With DFT (r2SCAN), we obtain for Hf3B3N (R-3m) a magnetization M of 0.00 Bohr magnetons per atom.

Calculations on Ir4ZnGa2Ge3 (P21212) with DFT (r2SCAN) yield an incompressibility of 185 GPa.

Calculations on RbKTe₂ (P6̄2m) with r2SCAN+rVV10 yield a calculated density of 3.55 g/cc, an E_hull (compound itself excluded from the hull) of 37 meV per atom and a crystal binding energy relative to isolated atoms of 2.68 eV atom⁻¹.

With DFT (r2SCAN), we obtain for Mn₅FeAs₂Se₂ (P4mm) a calculated density of 5.64 g/cc, an E_hull (compound itself excluded from the hull) of 166 meV per atom, a crystal binding energy relative to isolated atoms of 3.59 eV atom⁻¹ and a density of states at the Fermi energy of 0.31 per eV per atom.